{"compound": "atomic N adsorbed on β-Si3N4(0001) carrying OH (6.0 per nm²) and NH (6.0 per nm²)", "system": "coverage 0.67 per nm²", "method": "r2SCAN+rVV10", "remark": "the surface is metastable, as it has a lower form; a bond of the surface opens", "net charge of the adsorbed species by Bader partitioning [e]": -0.96, "change in vacuum level on adsorption [eV]": -0.19, "unsigned net spin moment of the adsorbate by Hirshfeld population analysis [μ_B]": 0.53}
{"compound": "amorphous In2O3", "system": "O atom (neighbours In at 2.06 Å (which has 4 O), In at 2.21 Å (4 O), In at 2.24 Å (5 O); 2.84 Å from the defect) at an O vacancy (charge 0; the missing O was bonded to 3 In; nearest metals In at 1.7 Å, In at 2.0 Å, In at 2.6 Å, In at 3.8 Å and In at 3.8 Å)", "method": "r2SCAN ΔSCF", "remark": "not checked against measurements; a learned potential made the glass; it may ionize in a larger cell", "EB(O 1s) − ⟨EB(O 1s, defect-free film)⟩ [eV]": -0.17}
{"compound": "InSb", "space_group": "F-43m, No. 216", "system": "Bi substituting for Sb at an intrinsic stacking fault (ISF) on (111), charge 0, relative to its site in the bulk", "method": "r2SCAN (VASP)", "remark": "not checked against measurements", "site energy at 0.5 Å from the fault center toward the anion face (hexagonal stacking) [eV]": -0.003, "site energy ΔE in a hexagonal (h) stacking environment, 3.3 Å from the centre of the planar defect towards the cation-terminated face [eV]": -0.006, "site energy at 4.3 Å from the fault center toward the anion face (cubic stacking) [eV]": -0.001, "site energy at 7.1 Å from the fault center toward the cation face (cubic stacking) [eV]": -0.003}
{"compound": "Sn/1H-TaS2 monolayer with one upper-face S monovacancy (one Sn atom, no substrate)", "system": "at the transition state for passing through", "method": "rev-vdW-DF2", "out-of-plane position relative to the sheet center plane [Å]": -0.74, "Bader charge on the Sn atom [e]": 0.44, "Hirshfeld spin population of Sn, N↑ − N↓ [μ_B]": 0.00, "total magnetic moment [μ_B]": 0, "shortest tin–sulfur distance [Å]": 2.30, "shortest tin–tantalum distance [Å]": 2.59}
{"compound": "amorphous oxide with a metal composition of In:Ga:Zn = 3:2:1", "system": "Zn atom (bonded to 4 O at 1.89 to 2.05 Å) (the higher in coupling of 2 such), defect-free, quenched sample 2", "method": "r²SCAN", "remark": "such values missed their lab check; a learned potential made the glass", "⁶⁷Zn quadrupole coupling constant (C_Q) [MHz]": 21.2, "quadrupolar asymmetry parameter ηQ": 0.63}
{"compound": "tetragonal (P42/nmc) ZrO2 with Ca on 3.12% of the cation sites and compensating vacancies on 1.56% of the O sites", "system": "clamped to the polar phase's (001) plane at -2% biaxial strain, in its own lowest orientation, one quasi-random Zr31CaO63 cell", "method": "r²SCAN", "remark": "not checked against measurements", "direction-averaged optical permittivity": 5.03}
{"compound": "gaseous Ga(OiPr)2", "system": "name: diisopropoxogallium", "method": "ωB97M-V without VV10//ωB97X-D3(BJ)", "dipole moment [D]": 2.18}
{"compound": "amorphous In-Ga oxide (In:Ga = 3:1)", "system": "O atom (bonded to 4 In; to 3 In without the defect; 3.67 Å from the defect) at an O vacancy holding one H (charge -1; as H on metal; the missing O was bonded to 1 In and 2 Ga; nearest metals Ga at 1.8 Å, In at 2.0 Å, Ga at 2.7 Å, Ga at 3.0 Å and Ga at 3.5 Å)", "method": "LAK on r2SCAN geometries", "remark": "such values missed their lab check; a learned potential made the glass; it may ionize in a larger cell; metals trap two of the electrons, and in HSE06 such forms are almost never as stable as charge +1", "C_Q(¹⁷O) [MHz]": -2.24}